First-principles data

Compound  Space group  System  Functional  Surface energy γ [J m-2]
Hf₅Te₄  I4/m  (210) facet  r²SCAN  0.7
Ti2MnRh  Fm-3m  (111) surface, no spin  r²SCAN  3.1
stannite CuZn₂GaSe₄  I4̄2m  (001) facet  r²SCAN  0.6
Ti₃InC₂  P6₃/mmc  (0001) facet  r²SCAN  1.8
Ti4VGe3  P-31m  (2-1-12) surface  r²SCAN  2.0
Zr₅Al₃N  P6₃/mcm  (213̄2) facet  r²SCAN  1.9
wolframite-type scandium niobate  P2/c  (111̄) facet  r²SCAN  1.1
Ba₄Ir₂O₉  P321  (101̄1) facet  r²SCAN  0.7
AgMg₂GaS₄  I4̄2m  (101) facet  r²SCAN  0.7
RbHCl₂  I4/mcm  (100) facet  r²SCAN  0.1
TiCoBi  F4̄3m  (210) facet, no spin  r²SCAN  1.7
In2AsP  P-4m2  (100) surface  r2SCAN+rVV10  0.8
Co₂TaGa  Fm3̄m  (110) facet  r²SCAN  2.6
MnFe₇  I4/mmm  (211) facet  r²SCAN  2.4
AgFe₂InTe₄  I4̄2m  (111) facet  r2SCAN+rVV10  0.5
Fe₂CoAl₂B₂  Cmmm  (010) facet  r²SCAN  2.1
Li₂TeS₃  P2₁/c  (012) facet  r²SCAN  0.2
Mn₁₂Ge₅  R32  (022̄1) facet  r²SCAN  1.3
KZnSb  P-6m2  (0001) surface  r²SCAN  0.4
Fe₆Ge₅  C2/m  (111) facet  r²SCAN  1.1
HoICl2  C2/m  (001) surface  r2SCAN+rVV10  0.1
orthorhombic gadolinium scandate  -  (021) facet  r²SCAN  1.6
Ga₂Si₂O₇  P1̄  (010) facet  r²SCAN  0.5
Dy4CoAl  F-43m  (211) surface  r²SCAN  1.3